Calculated properties

* tetragonal B5CLa (110) [P4mm], 5.9 Å film: LDA electron affinity 4.84 eV
* n = 2 Ruddlesden–Popper O7Sr3Ti2, neutral missing Ti atom, 24-atom cell: PBE mean radial shift ⟨Δr⟩ of the defect's first neighbours (negative if inward) 0.098 angstrom, maximum change in position of a host atom 0.216 angstrom